Simulation summary

PET-OMat-S (machine-learned potential) run on KSrP [F-43m, #216] finished: volume = 34.3 Å³/atom
BEEF-vdW run on Mg4ZnS2Te2Se [Cm, #8] finished: volume = 27.4 Å³/atom